crystal & space group & system & functional & remark & result \\
\hline
Ge & - & substitutional Ga impurity paired with a substitutional N impurity, at the measured lattice, charge -1, spin 1/2, about C3v symmetry, nucleus: Ge with 4 Ge at 2.44 to 2.50 Å, 2.5 Å from the atom with the most spin, mean of 6 alike & r2SCAN on HSE06 geometries & the cell is far too small for this state; sensitive to the k-mesh & integrated spin magnetization in the atom's Voronoi volume 0.020 electrons \\
monoclinic ZrO$_2$ & #14 & Os atom occupying a Zr lattice site, q = +1, S = 3/2, approximately C1 symmetry & PBEsol on HSE06 geometries & - & total oxygen spin population 0.99 electrons; total osmium spin population 1.91 electrons; total zirconium spin population 0.10 electrons \\
unfunctionalized MgO(100) & - & ordered monolayer of the sulfonic acid C10H5F17O3S (R-SO3H → RSO3* + H*, R = 1H,1H,2H,2H-perfluorodecyl, H* on a surface anion) & rev-vdW-DF2 & this kind of calculation missed its lab check & most stable coverage by energy per molecule (among 2.84, 3.25 and 3.79) 3.79 molecules/nm² \\
CH$_3$CH$_2$CH$_3$(ads) → CH$_3$CHCH$_3$(ads) + H(ads) on NiSi(010) (Ni/Si termination, b < a < c) & - & - & harmonic transition-state theory on RPBE//rev-vdW-DF2 & the reactant is unbound in this method, so this means little & base-10 logarithm of the forward reaction rate constant in s⁻¹ at 200 °C -3.0; base-10 logarithm of the forward reaction rate constant in s⁻¹ at 300 °C -0.5; base-10 logarithm of the forward reaction rate constant in s⁻¹ at 400 °C 1.4 \\
α-cristobalite SiO$_2$(101) with 4.9 Q3 silanols per nm² & - & etch step (*O)2SiF2 + HF(g) + NH3(g) → (*O)SiF3 + *OH + NH3(g) (HF breaking the Si-O back bond, with NH3 as the proton's relay; once the site has reacted with 1 HF), 1.63 nm² slab cell & ωB97M-V//r2SCAN+rVV10 & r2SCAN+rVV10 missed its lab check on barriers; a higher saddle may lie on the way & ΔE‡ relative to the adsorbed state 0.59 eV; relative energy of the transition state, with the separated reactants as zero -0.87 eV; E$_a$,rev (from an intermediate) 0.52 eV; effective barrier including desorption, defined as the largest rise from any state to a later state 1.11 eV \\
Ta(110) (clean surface) & - & surface Ta atom (bonded to 10 Ta, and to O and C of the adsorbate; 0.1 Å above the adsorbate-free surface's top heavy atom) beside intact adsorbed acetylacetone (enol), surface concentration Γ = 0.81 nm⁻² & r2SCAN ΔSCF on r2SCAN+rVV10 geometries & its lab check passed, but had no case like this & binding energy of the Ta 4f7/2 photoemission line (zero at the Fermi level, calibrated using one measured line) 22.23 eV; E$_B$(Ta 4f7/2) − E$_B$(substrate Ta 4f7/2) 0.66 eV; initial-state component of the Ta 4f7/2 binding energy shift with respect to the substrate line 0.71 eV; final-state contribution to the Ta 4f7/2 core-level shift relative to the substrate peak -0.05 eV \\
SiF$_2$N(CH$_3$)$_2$ surface species on a Mo$_5$Si$_3$(110) slab with silicon termination & - & - & RPBE//rev-vdW-DF2 & the same calculation in rev-vdW-DF2 missed its lab check & E$_{form}$ relative to CH$_4$, NH$_3$, SiH$_4$, HF and H$_2$ gases -0.53 eV \\
second transition state in the aqueous cleavage of the Si-H bond of SiH2(SiH3)-H (a cluster model of silicon) by water (helped by NH3) & - & 3 further explicit waters, etchant at 1 mol/L, associative path; at this point: Si-N forms, Si-H breaks and H transfer & ωB97M-V/SMD//B3LYP-D4 & - & Si–H(leaving group) Wiberg bond index 0.28; charge of the central Si in Knizia's intrinsic atomic orbital scheme 0.74 e; IAO partial charge of the leaving hydrogen atom -0.28 e; Si-N Wiberg bond order (forming bond) 0.03 \\
single Au adatom on TiN(111) with 1 ML of F occupying the sites of the next N layer & - & - & transition-state theory on r2SCAN+rVV10 & this method missed its lab check on barriers; the adatom is metastable, as it's lower once it enters or rearranges the surface; a lower route may have been missed; an idealized termination & adatom hop rate per path along the easy diffusion direction at 25 °C 2e+09 s⁻¹; adatom hop rate per path along the easy diffusion direction at 100 °C 7.2e+09 s⁻¹; adatom hop rate per path along the easy diffusion direction at 250 °C 3.1e+10 s⁻¹ \\
tetragonal CuAl$_2$ & #140 & B atoms dispersed at random in the lattice interstices, 2.9 defects per 100 lattice sites & LDA on PBEsol geometries & the interstitials may not be on their most stable site & DOS at E$_F$ 0.30 states/(eV atom) \\
bare W(110) & - & gain peak (mostly the C-H stretch of CH3 bonded to N; the higher in wavenumber of 2 such) in the infrared difference spectrum (after less before, reacting groups only, field normal to the surface, 20 cm-1 line width) of the step SiMe3(NMe2) → SiMe3* + NMe2*, 1.1 nm² cell & r2SCAN+rVV10 & such values missed their lab check in r2SCAN+rVV10; the product may have lower forms & wave number (harmonic) 2979 cm-1 \\
pristine p(2×2)-reconstructed Si(100) with buckled dimers & - & Cl atom (bonded to Mo) of intact adsorbed MoO2Cl2, surface concentration Γ = 0.85 nm⁻² & HSE06 ΔSCF on r2SCAN+rVV10 geometries & its lab check passed, but had no case like this; at best metastable, as a reacted form is lower; less sure, as electrons probably drifted into a level that the hole pulls down & binding energy E$_b$ of the chlorine 2p3/2 level with respect to the vacuum level of the surface without adsorbates (calibrated to one measured line) 203.86 eV \\
amorphous In-Ga-Zn oxide (In:Ga:Zn = 5:1:3) & - & O atom (bonded to 2 In and 1 Zn; 2.55 Å from the defect) at an O vacancy with one H 2.4 Å away (charge -1; as H on metal; the missing O was bonded to 2 In, 1 Ga and 1 Zn; the metals nearest to the vacant site are In at 1.5 Å, In at 1.8 Å, Zn at 2.6 Å, Ga at 2.9 Å and Zn at 3.7 Å) & r²SCAN & such values missed their lab check; a learned potential made the glass; it may ionize in a larger cell; metals trap two of the electrons, and in HSE06 such forms are almost never as stable as charge +1 & ¹⁷O QCC (C_Q) 5.05 MHz; asymmetry parameter η of the electric field gradient tensor 0.41 \\
Mo_Ni at the Σ5 (310)[001] STGB of CsCl-type NiAl & - & replacing the most tightly squeezed nickel atom, one solute atom for every 0.78 nm² & r²SCAN & not checked against measurements & bulk-to-segregation-site energy difference for the solute, substitutional in bulk NiAl as reference (negative = exothermic segregation) -0.06 eV \\
reaction Ni(iPr-amd)2(g) + Si2H6(g) → NiSi2(s) + 6 C2H2(g) + 4 HCN(g) + 12 H2(g) & - & iPr-amd: N,N'-diisopropylacetamidinate & rev-vdW-DF2 & this method missed its lab check, putting depositions too far uphill & electronic energy of reaction 23.33 eV; reaction Gibbs energy at 200 °C with all gaseous species at partial pressures of 1 bar 6.82 eV; reaction Gibbs energy at 300 °C with all gaseous species at partial pressures of 1 bar 4.01 eV; reaction Gibbs energy at 400 °C with all gaseous species at partial pressures of 1 bar 1.16 eV \\
Ga dangling bond back-bonded to three N atoms near the interface of SiO$_2$ on the polar faces of Al$_{0.25}$Ga$_{0.75}$N & - & 0.6 Å into the Al0.25Ga0.75N from interface 1, the metal face, (0001), of Al0.25Ga0.75N against SiO2, total charge 0, reaction: among the atoms of Ga• + H2S, a step that breaks Ga-O and S-H and forms Al-S, Ga-O and O-H & HSE06 & one path at one site in one model; a more direct path may be much lower; more than one step, with one saddle converged; not checked against measurements & forward energy barrier 1.22 eV; barrier height for the reverse reaction 1.41 eV \\
alpha-Al$_2$O$_3$ & - & Y atom occupying an Al lattice site paired with H in an interstitial position, lowest-energy configuration for each charge state & DD-r2SCAN & not checked against measurements & relaxation volume for q = +1, E$_F$ at the VBM 15.7 Å^3; relaxation volume at charge +1, Fermi level at the bottom of the conduction band 23.8 Å^3; dΔE_f/dε for (001) in-plane biaxial strain (positive in tension), q = +1, ε$_F$ = 0 at the VBM -420 meV/%; minimum ∂E$_{form}$/∂ε over orientations, uniaxial tension along [100] with lateral relaxation, charge state +1, Fermi level at E$_v$ -170 meV/%; max ∂E$_{form}$/∂ε for [100] uniaxial stress, tension positive, maximum taken over orientations, charge state q = +1, ε$_F$ = VBM -120 meV/% \\
reaction of Mo(NH$_2$)Cl$_4$ with NH$_3$ to form Mo(NH$_2$)$_2$Cl$_3$ and HCl in the gas phase & - & - & ωB97X-D3(BJ) & - & Mo–Cl interatomic distance for the bond that reacts in the first reactant 2.30 Å; Mayer bond order of the first reactant's reacting molybdenum–chlorine bond 1.11; Mo partial charge in the first reactant (Hirshfeld scheme) 0.70 e; second reactant's reacting H–N bond length 1.01 Å; Mayer bond order of the reacting H-N bond in the second reactant 1.00 \\
cubic TiC & #225 & vacancy-mediated migration of Na, replacing titanium, with a titanium-site vacancy as its partner & PBEsol on r2SCAN geometries & not checked against measurements & E$_b$(solute–vacancy), with E$_b$ > 0 for attraction 2.35 eV \\
aqueous-phase hydrolysis of the In-P linkage by water in the InCl$_2$(H$_2$O)-PH$_2$ cluster representing InP & - & hydrolyzed in pure water, 3 more waters included explicitly & LC-ωPBE-D3(BJ)/SMD//B3LYP-D4 & this method missed its lab check; includes the metal's uptake of water; the metal may hold too few waters & free energy of the product complex with respect to the isolated reactants at 25 °C 25.3 kJ mol⁻¹ \\
transition state of the gas-phase ligand exchange MoBr$_4$ + SiH$_3$N(CH$_3$)$_2$ → Mo(N(CH$_3$)$_2$)Br$_3$ + SiH$_3$Br & - & on the triplet surface & ωB97X-D3(BJ) & - & absolute value of the imaginary frequency 103 cm-1; total Hirshfeld charge of the reactant 1 fragment -0.03 e; net unpaired spin population on the atoms from the first reactant 1.92 \\
hydrogen-covered silicon (001) 2×1 surface & - & reaction Si(SiH3)4(g) + H* → Si(SiH3)3* + SiH4(g) (exchange with a surface group; the two bonds swap partners) at a surface Ge atom next to Si, in-plane supercell area 2.36 nm² & HSE06-D3(BJ)//r2SCAN+rVV10 & not checked against measurements & reactant adsorption energy (negative if bound) -0.78 eV; net reaction energy including product desorption, from separated reactants to separated products -0.94 eV \\
stibnite Sb$_2$S$_3$ & - & Na atom occupying a Sb lattice site, Wyckoff position 4c, 6-fold coordinated by S, mean distance 2.84 Å, elemental reservoirs & HSE06 & not checked against measurements & ΔE$_f$(q = +2) with the Fermi energy at the VBM -1.50 eV \\
uncoated rutile-phase TiO$_2$(110) & - & ordered monolayer of the sulfonic acid C4H10O3S (R-SO3H → RSO3* + H*, R = butyl, H* on a surface anion), packing density 2.61 molecules/nm², 1 per supercell & rev-vdW-DF2 & this kind of calculation missed its lab check; sensitive to the slab's thickness; such changes were mostly too negative & coating-induced vacuum level shift without band bending -1.39 eV \\
atomic S adsorbed on stepped Mo(321) & - & lowest-energy site at a coverage of 1.8 S/nm² & r2SCAN+rVV10 on rescaled rev-vdW-DF2 geometries & the same calculation in rev-vdW-DF2 missed its lab check on pure metals & sulfur chemisorption energy (gas reference: H$_2$S minus H$_2$, exothermic negative) -3.06 eV \\
perovskite BaZrO3 with 1 Si for Zr in 8 formula units & - & stress-free, space group P1, pseudocubic axes a ≤ b ≤ c, single domain at 0 K and fixed strain & LDA & not checked against measurements; functionals disagree on how polar it is & c-axis large-signal dielectric constant κ for a ±1 MV/cm field swing 79.1; dielectric polarization induced by a c-axis bias of 1 MV/cm of the stiffer polarity 6.56 μC cm⁻²; stored energy per unit volume at 1 MV/cm applied along c in the stiffer sense 2.76 J/cm³; field-induced polarisation along c at 1 MV/cm, softer sense 7.28 μC cm⁻²; capacitive energy density at a c-axis field of 1 MV/cm (dielectrically softer polarity) 2.72 J/cm³ \\
β-Ga2O3 & C2/m & Zn on Ga's site next to interstitial Li, charge +2, spin 1, on the Ga site with 4 O at a mean 1.84 Å, about Cs symmetry, nucleus: Ga with 4 O at 1.82 to 1.89 Å, 1.89 Å from the atom with the most spin, mean of 2 alike & PBEsol on HSE06 geometries & - & C$_Q$(⁶⁹Ga) 19.2 MHz; integrated spin magnetization in the atom's Voronoi volume -0.004 electrons \\
wurtzite AlN & P63mc & B on Al's site next to Sc on Al's site, charge +1, spin 1/2, about Cs symmetry, nucleus: Sc with 4 N at 2.03 to 2.12 Å, part of the defect, 3.01 Å from the atom with the most spin & r2SCAN on HSE06 geometries & transition-metal guests' couplings missed their lab check & isotropic ⁴⁵Sc hyperfine coupling constant A$_{iso}$ 0.38 MHz; anisotropic hyperfine constant b of ⁴⁵Sc (A∥ = a + 2b) 0.68 MHz \\
uncoated rutile-phase GeO$_2$(110) & - & ordered monolayer of the carboxylic acid C5H10O2 (R-COOH → RCOO* + H*, R = butyl, H* on a surface anion), packing density 2.8 molecules/nm², 1 per supercell & rev-vdW-DF2 & this kind of calculation missed its lab check; sensitive to the slab's thickness & film thickness from the topmost atom of the uncoated substrate to the topmost atom of the monolayer, ignoring hydrogen 3.1 Å \\
HCOOH adsorbed on Ru(0001) precovered with 1.3 cod per nm² & - & 1.59 nm² cell, cod: 1,5-cyclooctadiene & r2SCAN+rVV10//rev-vdW-DF2 & the same calculation in rev-vdW-DF2 missed its lab check on clean surfaces; the clean surface's cell may differ in width & change in adsorption energy relative to the clean surface (positive = weaker binding) 0.13 eV \\
aqueous cleavage of the Si-O bond of Si(OH)2-O in the ring Si(OH)2O(SiH2O) (a cluster model of strained SiO2) by OH⁻ with N(CH3)4⁺ & - & reactants plus 3 explicit H2O, preformed etchant complex conc. 1 M, associative mechanism & LC-ωPBE-D3(BJ)/SMD//B3LYP-D4 & this method missed its lab check; the change with temperature is unreliable & log10 of the pseudo-first-order Eyring rate constant per bond in s⁻¹ at 80 °C and 1 mol/L preassociated etchant 8.0 \\
Au on W's site in amorphous W39Si23N38 & - & mean over sites & r²SCAN & not checked against measurements; a learned potential made the glass; only 1 site gave a value; sites were chosen for an easy hop of the host's atom & attractive interaction energy with a neighbouring W vacancy (negative if repulsive) 1.37 eV; E$_a$(vacancy hop) − E$_a$(W self-hop), from barrier difference minus vacancy binding -1.64 eV \\